Q: What does r²SCAN+U give for trigonal lead manganese vanadium oxide Pb3Mn5V2O16 in P-3m1?
A: The calculated minimum direct energy gap is 0.96 eV and the calculated band gap with SOC is 0.82 eV.

Q: What does r²SCAN+rVV10 give for recoil-free γ-ray resonance absorption by antimony-121 in rhombohedral KTl2SbCl6 in R3?
A: The Sb isomer shift relative to InSb is -10.33 mm/s, the nuclear quadrupole coupling constant of antimony is 1.03 mm/s, the EFG tensor eigenvalue Vzz for Sb is -2.34 ×10²¹ V/m² and the electric field gradient asymmetry η at the antimony nucleus is 0.00.

Q: What does r²SCAN+rVV10 give for orthorhombic TaClF8 in Pcca?
A: The mh* along a is 14 m_0, the hole effective mass along b is 30 m_0 and the mh* along c is 43 m_0.

Q: What does r²SCAN+U give for orthorhombic francium zinc vanadium fluoride FrZnVF6 in Imma?
A: The EFG tensor eigenvalue Vzz for V is -8.58 ×10²¹ V/m², the electric field gradient asymmetry η at the vanadium nucleus is 0.10, the V quadrupolar coupling constant CQ (absolute value) is 10.8 MHz and the highest nuclear quadrupole resonance frequency of vanadium is 2.31 MHz.

Q: What does r²SCAN+rVV10 give for triclinic C16H26Cu2N4O12 in P-1?
A: The E_form is -0.49 eV atom⁻¹.

Q: What does r2SCAN give for tetragonal AmCmV2O8 in I-4m2?
A: The Am-site μ_spin magnitude (incl. SOC) is 5.23 μ_B and the Cm spin moment magnitude (with SOC) is 6.26 μ_B.

Task: estimate the r2SCAN result for tetragonal Sr-Zr-Rh compound SrZrRh2 in P4/mmm.
Answer: average Sr Bader charge 1.22 e, average Zr Bader charge 1.66 e and average Rh Bader charge -1.44 e

Q: What does r2SCAN give for tetragonal Ni-Au-Ga compound Ni2AuGa2 in P4/mbm?
A: The Fermi-level DOS including spin-orbit effects is 0.40 per eV per atom.

Q: What does r²SCAN+rVV10 give for monoclinic calcium bismuth phosphide Ca3BiP in C2/c?
A: The electron effective mass me* along the b direction is 0.15 m_0, the effective mass of electrons at an angle of 2° to [101] is 0.20 m_0 and the conduction-band effective mass along the [10−1] axis is 0.40 m_0.

Task: estimate the r²SCAN+U result for manganochromite (manganese chromite).
Answer: electron DOS effective mass 2.1 m_0, conduction-band effective DOS at 300 K 7.4e+19 cm⁻³, energy offset of the next same-spin conduction band 0.00 eV, energy of the opposite-spin conduction band minimum above the CBM 0.12 eV, hole eff. mass 1.7 m_0 and density of states effective mass of holes 2.8 m_0

Task: estimate the r²SCAN+rVV10 result for Y8Ge3Te4Se in R-3m (remark: metallic, and in good metals electrons carry most of the heat).
Answer: Pugh's ductility index (B/G) 1.52, compressional wave velocity 4.72 km s⁻¹, vt 2.79 km s⁻¹, vm 3.09 km s⁻¹, Debye temperature 307 K and minimum lattice thermal conductivity 0.64 W m⁻¹ K⁻¹

Task: estimate the r²SCAN+rVV10 shifted to the HSE06 gap result for rhombohedral rubidium thallium samarium bromide RbTl2SmBr6 in R3.
Answer: refractive index extrapolated to infinite wavelength 1.88, optical permittivity ε_opt 3.53, 589 nm refractive index 1.94, optical anisotropy Δn in the long-wavelength limit 0.035, birefringence (λ = 589 nm) 0.041 and Abbe number 22

Task: estimate the r²SCAN+rVV10 result for triclinic C7H7ClN4O in P-1.
Answer: average atomic basin volume of carbon from Bader analysis 8.9 Å³, average atomic basin volume of hydrogen from Bader analysis 6.2 Å³, average atomic basin volume of oxygen from Bader analysis 13.7 Å³, average atomic basin volume of nitrogen from Bader analysis 12.9 Å³ and average atomic basin volume of chlorine from Bader analysis 29.8 Å³

Task: estimate the r2SCAN result for hexagonal calcium gadolinium silver fluoride CaGdAgF6 in P-6.
Answer: atomic volume 12.9 A^3/atom

Q: What does r2SCAN give for cubic potassium iridium oxide K2Ir3O9 in I23?
A: The atomic volume is 14.8 A^3/atom.

Q: What does r²SCAN+rVV10 give for rock-salt SrS in Fm-3m?
A: The E_above_hull is 0.0 meV per atom, the cohesive energy Ec is 5.00 eV atom⁻¹ and the theoretical density is 3.65 g cm⁻³.
In the lab, it shows a cohesive energy of 218.4 kcal/mol (experimental atomization energy per formula unit) and a density of 3.7 g/cm³ (cubic, 288 K).

Q: What does r²SCAN+U give for Ag5Cr2F12 in C2/m?
A: The C11 is 103 GPa, the C12 is 57.3 GPa, the C13 is 48.0 GPa, the C22 is 126 GPa, the C23 is 41.0 GPa and the C33 is 57.1 GPa.

Q: What does r²SCAN+rVV10 give for monoclinic C8H12N2O6 in P21/c?
A: The C 2p orbital occupancy per atom is 2.4, the centroid of the occupied C 2p PDOS (E_VBM = 0) is -5.45 eV, the H 1s orbital occupancy per atom is 0.6, the centroid of the occupied H 1s PDOS (E_VBM = 0) is -5.33 eV, the O 2p orbital occupancy per atom is 4.5 and the centroid of the occupied O 2p PDOS (E_VBM = 0) is -3.48 eV.

Task: estimate the r²SCAN+rVV10 result for tetragonal TeSe in I4/mmm.
Answer: real part of the dielectric constant at a wavelength of 633 nm -37 and dielectric loss factor ε″ at 633 nm wavelength 17

Q: What does r2SCAN give for LaRhPtIn in P-3m1?
A: The Pt 5d orbital occupancy per atom is 9.0, the centroid of the occupied Pt 5d PDOS (EF = 0) is -3.08 eV, the In 5s orbital occupancy per atom is 1.2, the centroid of the occupied In 5s PDOS (EF = 0) is -6.09 eV, the In 5p orbital occupancy per atom is 2.0 and the centroid of the occupied In 5p PDOS (EF = 0) is -3.07 eV.

Task: estimate the r2SCAN result for rhombohedral niobium gallium carbide Nb4GaC2 in R-3m.
Answer: EFG tensor eigenvalue Vzz for Ga -15.8 ×10²¹ V/m², electric field gradient asymmetry η at the gallium nucleus 0.00, Ga quadrupolar coupling constant CQ (absolute value) 65.2 MHz, highest nuclear quadrupole resonance frequency of gallium 32.6 MHz and EFG tensor eigenvalue Vzz for C 0.03 ×10²¹ V/m²

Q: What does r²SCAN+U give for Cs3VOF5 in I4mm?
A: The O quadrupolar coupling constant CQ (absolute value) is 1.59 MHz and the highest nuclear quadrupole resonance frequency of oxygen is 0.478 MHz.

Q: What does r2SCAN give for orthorhombic Sc-Ti-Sn compound ScTi2Sn in Cmcm?
A: The shear elastic modulus is 53.5 GPa, the elastic modulus is 135 GPa, the Poisson's ratio is 0.26, the theoretical density is 5.25 g cm⁻³, the B is 92.9 GPa and the universal anisotropy factor AU is 1.1.

Q: What does r²SCAN+rVV10 give for monoclinic C9H18N2O4 in P21?
A: The atomic volume is 8.6 A^3/atom.